amorphous In-Zn oxide (In:Zn = 1:3), Zn atom (bonded to 4 O; 2.95 Å from the defect) at interstitial H (charge -1; as a hydroxyl; nearest metals Zn at 2.5 Å, In at 2.5 Å, Zn at 2.6 Å, In at 2.7 Å and Zn at 2.7 Å) by r²SCAN (remark: such values missed their lab check; a learned potential made the glass; it may ionize in a larger cell; metals trap two of the electrons, and in HSE06 such forms are almost never as stable as charge +1) => ⁶⁷Zn C_Q 27.5 MHz, asymmetry parameter η of the electric field gradient tensor 0.33
amorphous Ga-Zn oxide (Ga:Zn = 1:5), Zn atom (bonded to 4 O at 1.91 to 2.40 Å), defect-free, quenched sample 5 by r²SCAN (remark: such values missed their lab check; a learned potential made the glass) => ⁶⁷Zn C_Q 44.0 MHz, asymmetry parameter η of the electric field gradient tensor 0.23
amorphous Ga-Zn-O with Ga:Zn = 5:1, Zn atom (bonded to 4 O; 3.65 Å from the defect) at interstitial H (charge +1; as a hydroxyl; nearest metals Ga at 2.4 Å, Ga at 2.5 Å, Ga at 2.9 Å, Ga at 3.0 Å and Ga at 3.0 Å) by LAK on r2SCAN geometries (remark: such values missed their lab check; a learned potential made the glass) => ⁶⁷Zn C_Q -20.8 MHz
amorphous Ga-Zn oxide (Ga:Zn = 1:2), Zn atom (bonded to 4 O; 2.68 Å from the defect) at an O vacancy holding one H (charge -1; as H on metal; the missing O was bonded to 3 Ga; nearest metals Ga at 1.5 Å, Ga at 1.9 Å, Ga at 2.0 Å, Zn at 2.5 Å and Zn at 3.4 Å) by LAK on r2SCAN geometries (remark: such values missed their lab check; a learned potential made the glass; it may ionize in a larger cell; metals trap two of the electrons, and in HSE06 such forms are almost never as stable as charge +1) => ⁶⁷Zn C_Q 31.6 MHz
amorphous Ga-Zn-O with Ga:Zn = 1:1, Zn atom (bonded to 5 O; 3.00 Å from the defect) at interstitial H (charge -1; as H on metal; nearest metals Ga at 1.6 Å, Ga at 2.5 Å, Zn at 2.7 Å, Ga at 2.8 Å and Zn at 3.0 Å) by r²SCAN (remark: such values missed their lab check; a learned potential made the glass; usually not the lowest form at this charge; includes a lasting rearrangement of the glass) => ⁶⁷Zn C_Q -18.6 MHz, asymmetry parameter η of the electric field gradient tensor 0.66
amorphous In-Zn-O with In:Zn = 1:5, Zn atom (bonded to 4 O; 2.91 Å from the defect) at interstitial H (charge +1; as a hydroxyl; nearest metals Zn at 2.2 Å, Zn at 2.4 Å, Zn at 2.4 Å, Zn at 2.7 Å and In at 2.7 Å) by r²SCAN (remark: such values missed their lab check; a learned potential made the glass; includes a lasting rearrangement of the glass) => ⁶⁷Zn C_Q 18.2 MHz, asymmetry parameter η of the electric field gradient tensor 0.50
amorphous In-Ga-Zn oxide (In:Ga:Zn = 3:1:2), Zn atom (bonded to 4 O; 2.67 Å from the defect) at interstitial H (charge -1; as a hydroxyl; nearest metals In at 2.5 Å, In at 2.6 Å, Zn at 2.6 Å, Zn at 2.7 Å and Zn at 2.7 Å) by HSE06 on r2SCAN geometries (remark: such values missed their lab check; a learned potential made the glass; metals trap two of the electrons, and in HSE06 such forms are almost never as stable as charge +1; includes a lasting rearrangement of the glass) => ⁶⁷Zn C_Q -22.3 MHz
amorphous In-Ga-Zn-O (In:Ga:Zn = 1:3:6), Zn atom (bonded to 4 O at 1.95 to 2.01 Å), sample 6, generated by quenching, no defect introduced by HSE06 on r2SCAN geometries (remark: such values missed their lab check; a learned potential made the glass) => ⁶⁷Zn C_Q -10.6 MHz
amorphous In-Ga-Zn oxide (In:Ga:Zn = 2:1:3), Zn atom (bonded to 4 O; 3.65 Å from the defect) at interstitial H (charge -1; as H on metal; nearest metals Zn at 1.7 Å, Zn at 1.7 Å, Zn at 2.5 Å, Zn at 2.7 Å and In at 3.0 Å) by LAK on r2SCAN geometries (remark: such values missed their lab check; a learned potential made the glass; usually not the lowest form at this charge; includes a lasting rearrangement of the glass) => ⁶⁷Zn C_Q 37.1 MHz
amorphous Ga-Zn oxide (Ga:Zn = 2:1), Zn atom (bonded to 4 O; 3.97 Å from the defect) at an O vacancy holding one H (charge +1; as H on metal; the missing O was bonded to 2 Ga and 1 Zn; nearest metals Ga at 1.7 Å, Zn at 2.0 Å, Ga at 2.5 Å, Zn at 2.9 Å and Ga at 3.1 Å) by LAK on r2SCAN geometries (remark: such values missed their lab check; a learned potential made the glass; includes a lasting rearrangement of the glass; the sign means little, as η is near 1) => ⁶⁷Zn C_Q -20.6 MHz
amorphous InGaZnO₄ (a-InGaZnO₄), Zn atom (neighbours O at 1.94, 2.00 and 2.00 Å; H at 1.61 Å; nearest metal Ga at 2.81 Å; 1.61 Å from the defect) at an O vacancy with one H 2.2 Å away (charge -1; as H on metal; the missing O was bonded to 1 In, 1 Ga and 1 Zn; the metals nearest to the vacant site are In at 1.6 Å, Ga at 1.7 Å, Zn at 2.5 Å, Zn at 2.7 Å and Ga at 3.7 Å) by r²SCAN (remark: such values missed their lab check; a learned potential made the glass; metals trap two of the electrons, and in HSE06 such forms are almost never as stable as charge +1) => ⁶⁷Zn C_Q 17.5 MHz, asymmetry parameter η of the electric field gradient tensor 0.69
amorphous In-Ga-Zn-O (In:Ga:Zn = 2:1:1), Zn atom (bonded to 4 O; 3.88 Å from the defect) at an O vacancy with one H 2.1 Å away (charge -1; as H on metal; the missing O was bonded to 2 In and 1 Ga; the metals nearest to the vacant site are Ga at 1.5 Å, In at 1.7 Å, In at 2.3 Å, Ga at 3.8 Å and In at 3.9 Å) by LAK on r2SCAN geometries (remark: such values missed their lab check; a learned potential made the glass; metals trap two of the electrons, and in HSE06 such forms are almost never as stable as charge +1) => ⁶⁷Zn C_Q 15.3 MHz